First-principles data

Task: estimate the ωB97M-V//r2SCAN+rVV10 result for AlMe2Cl adsorbed on aminated monoclinic HfO2(001), with 3.8 bridging NH2 and 3.8 bridging OH per nm² (coverage 0.95 per nm², intact) (remark: not checked against measurements; counts from the monomer, though the vapour can be largely dimers; the surface is metastable, as it has a lower form).
Answer: adsorption energy (negative if bound) -2.17 eV

Q: What does CCSD(T)-corrected RPA+rSE//r2SCAN+rVV10 give for AlCl3 on low-cristobalite SiO2(101) with OSiMe3 and OH densities of 2.4 and 2.4 per nm², respectively (undissociated, 0.61 molecules/nm²) (remark: not checked against measurements; distant slab atoms move, so it may depend on the cell's size; one of several forms of this termination; counts from the monomer, though the vapour can be largely dimers)?
A: The adsorption energy (negative if bound) is -1.53 eV.

Q: What does rev-vdW-DF2//r2SCAN+rVV10 give for propene adsorbed on hydroxylated α-Al2O3(0001), with 15.3 bridging OH per nm² (coverage 0.73 per nm², intact) (remark: not checked against measurements)?
A: The adsorption energy (negative if bound) is -0.35 eV.

Q: What does r2SCAN+rVV10 in VASP give for NH<sub>2</sub> on a clean silicon (100) surface, p(2×2) reconstruction with asymmetric (buckled) dimers (coverage 0.85 per nm², intact) (remark: this method missed its lab check)?
A: The adsorption energy (negative if bound) is -3.74 eV.

Q: What does r2SCAN+rVV10 give for β-Si<sub>3</sub>N<sub>4</sub>(0001) with 6.0 NH<sub>2</sub> and 6.0 NH per nm² and atomic Br adsorbed (coverage 0.67 per nm²) (remark: not checked against measurements; a self-trapped state could be lower; the gap nearly closes, so it's sensitive to the cell and method)?
A: The adsorption energy (negative if bound) is -1.02 eV and the energy of adsorption from half an isolated Br<sub>2</sub> molecule is 0.15 eV.

Q: What does rev-vdW-DF2 give for NMe3 adsorbed on Mo(110), with half a layer of O in threefold hollows (2×1) (coverage 0.89 per nm², intact) (remark: not checked against measurements)?
A: The adsorption energy (negative if bound) is -0.90 eV.